Within PBE, Rb2HfF6 in P-3m1 is found to have a density of 4.654 g/cm³, a mean distance to the nearest neighbour of 2.226 Å, a lattice constant a of 6.220 Å, a lattice constant c of 4.935 Å and a mean distance from Rb to its 12 nearest neighbours of 3.134 Å. In experiments on it, a = 6.14, c = 4.82 Å (hexagonal, powder, X-ray diffraction card).

Within LDA, a neutral Ti vacancy in Ba3TiO5 in I4/mcm (36-atom cell) is found to have a mean outward shift of the defect site's first shell of neighbours of 0.160 Å and a largest shift of a host atom of 0.225 Å.

Within LDA (VWN), Fe$_{3}$Ni$_{3}$O$_{8}$ in R-3m, #166 (remark: doubtful) is found to have a density of states within about 0.4 eV of the Fermi level of 0.743 states/eV per atom, a spin polarisation near the Fermi level of -71.00 % and a largest spin moment on one atom of 1.317 μB.

B$_{2}$MoP$_{2}$Ta$_{2}$W$_{3}$ in Pm, #6 was studied in LDA (remark: doubtful: it includes the strain energy of another functional's geometry), where its formation energy equals -0.41 eV per atom.

CoNiPd$_{2}$(110) surface in Pmm2, #25 (4.3 Å film) was studied in PBEsol, where its density of states within about 0.2 eV of the Fermi level equals 1.261 states/eV per atom, its spin polarisation near the Fermi level equals -71.04 % and its largest spin moment on one atom equals 1.995 μB.

ordered CdSe$_{0.75}$S$_{0.25}$ in P-43m, #215 was studied in RPBE, where its calculated band gap equals 0.89 eV.

AlIn$_{3}$N$_{6}$Sc$_{2}$(010) surface in C2/m, #12 (14.4 Å film) was studied in r2SCAN, where its mean distance to the nearest neighbour equals 2.151 Å, its distance between the film's outermost nuclei equals 12.78 Å and its shortest distance between two atoms equals 1.987 Å.

MoSi in P2$_{1}$3, #198 was studied in SevenNet-0 (machine-learned potential), where its volume equals 14.6 Å³ per atom.

Within PBEsol, a Pt atom occupying a Cr lattice site in CaCr$_{2}$O$_{4}$ in I4$_{1}$/amd, #141 (1 in 8) is found to have a net spin moment of the cell of 20 μB and a largest spin moment on one atom of 2.837 μB.

Within PBEsol, the (010) surface of Ru3Al in Immm (8.6 Å film) is found to have a surface energy of 2.11 J/m².

A free-standing 2D crystal of Mo$_{3}$S$_{4}$SeTe in Cm, #8 (1 layer) was studied in r2SCAN+rVV10, where its calculated band gap equals 1.65 eV.

Within MACE-MPA-0 (machine-learned potential), Co$_{2}$FeNi$_{5}$ in Pm, #6 is found to have a shear modulus (Hill average) of 98.22 GPa and a Young's modulus (Hill average) of 253.5 GPa.